Simulation summary

Σ3 (110) twist grain boundary in fcc Al by DFT-r2SCAN (remark: this method missed its lab check) -> grain boundary energy 0.613 J/m², excess volume per area 0.44 Å